Calculated properties

Formula  Space group  Method  Remark  Result
TiN(100) on top of Cu(110), lattice match 3  -  r2SCAN+rVV10  -  work of separation 1.87 J/m²; minimum interfacial distance 1.96 angstrom; Φ(TiN) − Φ(Cu) -1.68 eV
Al(100) on top of Nb₄N₅(001)  -  r2SCAN+rVV10  -  work of separation 1.59 J/m²; minimum interfacial distance 1.89 angstrom; Φ(Al) − Φ(Nb₄N₅) 1.25 eV
Fm-3m Ag(100) on P4mm PbTiO3(100)  -  r2SCAN+rVV10  this method failed a lab check: work of separation  work of separation 1.07 J/m²
La₂CdO₄  Pnma  r²SCAN  -  shear modulus G 35 GPa; Young's modulus 95 GPa
ZrNi₃(0001) on top of YAg(110), lattice match 3  -  r2SCAN+rVV10  -  work of separation 3.08 J/m²; minimum interfacial distance 2.53 angstrom; Φ(ZrNi₃) − Φ(YAg) 1.30 eV
Ta₃AlC₂(0001) on top of NiSi₂(110)  -  r2SCAN+rVV10  -  work of separation 4.41 J/m²; minimum interfacial distance 2.54 angstrom; Φ(Ta₃AlC₂) − Φ(NiSi₂) 0.341 eV
Mg(OH)2 on GaGeTe  -  HSE06 with r2SCAN's spin-orbit shift  -  calculated Eg(GaGeTe) 1.58 eV; calculated Eg(Mg(OH)₂) 4.69 eV
LaGa₂(10-12) on top of ThO₂(110), lattice match 2  -  r2SCAN+rVV10  -  minimum interfacial distance 2.31 angstrom; interface dipole potential step ΔV 1.25 eV
P63/mmc CuS(0001) on Fm-3m TaN(100)  -  r2SCAN+rVV10  -  minimum interfacial distance 2.05 angstrom
PdSe₂(001)/Ge(110) interface, lattice match 2  -  r2SCAN+rVV10 with HSE06 band edges  -  valence band discontinuity ΔEv (positive if higher in PdSe₂) -0.136 eV
BaO-terminated cubic perovskite-type BaSnO₃(001) covered by Ru(0001)  -  r2SCAN+rVV10 with HSE06 band edges  -  Schottky barrier to the conduction band -0.277 eV
P21/c HfO2(10-1) on P21/c La2SiO5(100), fit 2  -  r2SCAN+rVV10  -  work of separation 1.58 J/m²; minimum interfacial distance 1.67 angstrom; interface dipole potential step ΔV 1.28 eV
Sr₂Si(100) on top of Ge(111)  -  r2SCAN+rVV10  -  work of separation 1.37 J/m²; minimum interfacial distance 2.66 angstrom; interface dipole potential step ΔV -2.72 eV
TiSi(110) on top of GaAsO₄(01-12)  -  r2SCAN+rVV10  this method failed a lab check: work of separation  work of separation 1.75 J/m²
amorphous Sc₀.₆Sn₀.₄O₁.₇/4H-SiC  -  r²SCAN  a learned potential made the glass  density of the insulating layer 4.62 g/cm^3; electronic contribution to the insulator's dielectric constant 3.82
NdSb(100) on top of CuInO₂(01-12)  -  r2SCAN+rVV10  -  minimum interfacial distance 2.50 angstrom; interface dipole potential step ΔV -0.198 eV
hexagonal BN(0001) on top of LiCoO₂(0001)  -  r2SCAN+rVV10  -  work of separation 0.439 J/m²; minimum interfacial distance 2.33 angstrom; interface dipole potential step ΔV 0.0888 eV
KBr(110) on top of CuInSe₂(110)  -  r2SCAN+rVV10  -  work of separation 0.351 J/m²; minimum interfacial distance 2.71 angstrom; interface dipole potential step ΔV -1.63 eV
HfTa on an amorphous SiO₂ substrate  -  r²SCAN  a learned potential made the glass  metal gate effective work function 3.80 eV; workfunction of the detached gate metal 3.41 eV; ideal work of separation with unrelaxed surfaces 3.15 J/m²
AuLa on an amorphous ZrO₂ substrate  -  r2SCAN with HSE06 band edges  a learned potential made the glass; doubtful  Schottky barrier to the valence band 4.28 eV
Au(110) on top of KDyS₂(10-14)  -  r2SCAN+rVV10  -  minimum interfacial distance 2.44 angstrom; interface dipole potential step ΔV 1.74 eV
CdCN₂(01-12) on top of SnO(001)  -  r2SCAN+rVV10  -  work of separation 0.353 J/m²; minimum interfacial distance 3.34 angstrom; interface dipole potential step ΔV 0.220 eV
PtGeSe(010)/InP(110) interface, lattice match 2  -  r2SCAN+rVV10 with HSE06 band edges  -  valence band discontinuity ΔEv (positive if higher in PtGeSe) 0.639 eV; conduction band discontinuity ΔEc (positive if higher in PtGeSe) 0.154 eV
film of body-centered cubic W(100) on MgO(100)  -  r2SCAN+rVV10 with HSE06 band edges  this method failed a lab check: a barrier's change between two metals on one substrate  Schottky barrier to the conduction band 2.37 eV; Schottky barrier to the valence band 4.32 eV